Simulation summary

- Ba₅AsP₇ (space group Cm, #8): PBEsol polycrystalline shear wave velocity 2.239 km/s, Debye temperature ΘD from the average sound velocity 241.2 K
- Hf₂Mn₃Ir (space group R3̄m, #166): HSE06 (remark: not the ground state) polycrystalline shear wave velocity 2.769 km/s, Debye temperature ΘD from the average sound velocity 355.9 K
- In2Al3P4Sb (space group Cm): PBEsol polycrystalline shear wave velocity 3.037 km/s, Debye temperature ΘD from the average sound velocity 350.5 K
- Cd₂HgZnS₄ (space group Amm2, #38): PBEsol polycrystalline shear wave velocity 1.896 km/s, Debye temperature ΘD from the average sound velocity 222.3 K
- BeZn₃Cd₂S₄Se₂ (space group P1, #1): PET-OMAD-S (machine-learned potential) polycrystalline shear wave velocity 2.437 km/s, Debye temperature ΘD from the average sound velocity 295.4 K
- Ba2MgCaSe4 (space group P2/m): PBEsol polycrystalline shear wave velocity 2.276 km/s, Debye temperature ΘD from the average sound velocity 246.9 K
- NaLa₂TaSO₅ (space group Pc, #7): MACE-MPA-0+D3(BJ) (machine-learned potential) polycrystalline shear wave velocity 2.236 km/s, Debye temperature ΘD from the average sound velocity 293.2 K
- LaAgMgIn₄ (space group P4/mmm, #123): PBEsol polycrystalline shear wave velocity 2.130 km/s, Debye temperature ΘD from the average sound velocity 242.7 K